| compound | space group | system | functional | result | experimental value |
|---|---|---|---|---|---|
| TbRhTl | No. 189 | - | r2SCAN | cell volume per atom 21.6 Å³ per atom | - |
| WGa4 | No. 229 | - | r2SCAN | mass per unit volume 7.70 g/cm3; ΔE vs. competing phases -91 meV/atom; E_coh per atom 3.96 eV per atom; Fermi-level density of states 0.04 per eV per atom | - |
| CuZn | No. 129 | - | r2SCAN | mass per unit volume 8.55 g/cm3; ΔE vs. competing phases 38 meV/atom; E_coh per atom 2.74 eV per atom; Fermi-level density of states 0.28 per eV per atom | CuZn (zhanghengite, Pm-3m): density = 8.32 g/cm³ (calculated from X-ray cell) |
| NbNi3 | Pmmn | - | r2SCAN | average energy of a set of vacancies 1.69 eV | - |
| YSc(PO4)2 | No. 119 | - | DD-r2SCANH with spin-orbit coupling | calculated band gap 7.98 eV | - |
| Pt2CuZn | No. 123 | neutral zinc vacancy | r2SCAN | change in total cell magnetization due to one vacancy 0.00 μB | - |
| spinel Y2CdSe4 | No. 227 | - | r2SCAN | mass per unit volume 4.99 g/cm3; ΔE vs. competing phases 3 meV/atom; E_coh per atom 4.57 eV per atom | - |
| Y2GeI2 | No. 156 | - | r2SCAN+rVV10 | enthalpy of formation -1.38 eV per atom | - |